First-principles data

Formula	Space group	Theory	Remark	E_form [eV/atom]
Hf3ZrSe6Te2	P2/m	r²SCAN+D3(BJ)	-	-1.41
Si2Sb2TeSe5	P1	r²SCAN+D3(BJ)	-	-0.33
Cu2ZnHfSe4	I-42m, no. 121	r²SCAN+SOC	-	-0.74
ordered Hg0.5Zn0.5S	Pna21, no. 33	PET-MAD-S 1.6 (machine-learned potential)	-	-0.62
ordered In0.5Al0.5S	C2/c, no. 15	PET-OMat-S (machine-learned potential)	-	-0.83
Ga3B2As4Sb	Cm, no. 8	GGA-PBEsol	-	0.01
AlPS2Se2	P1	N12	doubtful: it includes the strain energy of another functional's geometry	-0.41
Mg2Ge2PAs3	C2	GGA-PBEsol	-	-0.25
In2GaAl3P6	P3m1, no. 156	r²SCAN	-	-0.55
Cs2CaMgAs2	P-4m2	r²SCAN	-	-0.94
Cu2TlGaSe4	I-4, no. 82	r²SCAN+D3(BJ)	doubtful: it includes the strain energy of another functional's geometry	-0.41
IrRhAl2	Fm-3m, no. 225	optB88-vdW	-	-1.05
PbPtS3Te	P3m1, no. 156	LDA	doubtful: it includes the strain energy of another functional's geometry	-0.24
Mg7S5SeTe	R3m, no. 160	LDA	doubtful: it includes the strain energy of another functional's geometry	-1.33
Mg2Zn4SbAs3	Cm	r²SCAN	doubtful: it includes the strain energy of another functional's geometry	-0.35
RbK2Cu3AsP	R3m, no. 160	MACE-MPA-0 (machine-learned potential)	-	-0.31
AgCdI3	C2/m, no. 12	HSE06+D3(BJ)	-	-0.78
ordered InTe0.25Se0.5S0.25	Pm, no. 6	rVV10	-	-0.46
ordered InP0.25As0.5Sb0.25	R3m, no. 160	r²SCAN	-	-0.32
ordered Pb2CdSe2.5Te0.5	P-3m1, no. 164	r²SCAN+SOC	-	-0.55
K2BeGeCl6	R3	r²SCAN+SOC	-	-1.67
AgInSiSe4	I-4	GGA-PBEsol	-	-0.41
Lu2IrNi3	R-3m, no. 166	LDA	-	-0.64
AgC2Se2O6F6	P-1	rVV10	-	-0.93
SrNi2Si2	I4/mmm, no. 139	MS0	-	-0.38
CaZnHf2O6	Imm2, no. 44	MACE-MPA-0 (machine-learned potential)	-	-3.11
ordered W0.4Mo0.6N	P-6m2, no. 187	optB88-vdW	doubtful: it includes the strain energy of another functional's geometry	-0.40
Ti6AlSi	P-6m2, no. 187	PET-OMat-S (machine-learned potential)	-	-0.37
TaIrPtZn	I-4m2, no. 119	GGA-PBEsol	-	-0.58
La4Pt2Cu5Ag	Fmm2, no. 42	BEEF-vdW	-	-0.52
CsTlCaBrI3	Imm2, no. 44	GGA-PBEsol	-	-1.52
TiPt2S3Se3	Cm, no. 8	LDA	doubtful: it includes the strain energy of another functional's geometry	-0.74